Task: estimate the DD-PBE0 on HSE06 geometries result for the complex formed by La replacing Hf and Zr replacing Hf in m-hafnium oxide (charge +2, spin 3/2, about C1 symmetry, nucleus: O with 2 Hf at 2.05 to 2.11 Å, 1 O at 2.10 Å and 1 La at 2.34 Å, 6.03 Å from the atom with the most spin).
Answer: a_iso(¹⁷O) -18.1 MHz, anisotropic ¹⁷O hyperfine coupling constant b (A∥ = a + 2b) -26.7 MHz, ¹⁷O NQCC -8.05 MHz and net spin within the atom's Voronoi cell 0.482 electrons

Task: estimate the PBEsol on HSE06 geometries result for the complex formed by Mg replacing Al and N replacing O in θ-alumina (charge +1, spin 1/2, on the O site with 3 Al at a mean 1.83 Å and the Al site with 6 O at a mean 1.93 Å, about C1 symmetry, nucleus: O with 3 Al at 1.73 to 1.87 Å, 2.71 Å from the atom with the most spin).
Answer: a_iso(¹⁷O) -5.84 MHz, anisotropic ¹⁷O hyperfine coupling constant b (A∥ = a + 2b) -5.02 MHz, ¹⁷O NQCC 3.49 MHz and net spin within the atom's Voronoi cell 0.029 electrons